| formula | space group | case | method | net p spin on the atom (in its PAW sphere) [electrons] |
|---|---|---|---|---|
| α-quartz silica | P3221 | Pt interstitial, charge +1, spin 1/2, about C2 symmetry, nucleus: O with 2 Si at 1.67 Å and 1 Pt at 2.05 Å, 2.05 Å from the atom with the most spin, mean of 2 alike | HSE06 | 0.008 |